Computed values

dissociation of adsorbed CH3CH into adsorbed CH2CH and H on Ru(10-11) by r2SCAN+rVV10//rev-vdW-DF2 (remark: the same calculation in rev-vdW-DF2 missed its lab check) -> energy barrier for the surface reaction from the adsorbed initial state 0.32 eV
the reaction CNH2* → CNH* + H* on Mo(111) by optB88-vdW//rev-vdW-DF2 (remark: the same calculation in rev-vdW-DF2 missed its lab check) -> energy barrier for the surface reaction from the adsorbed initial state 0.93 eV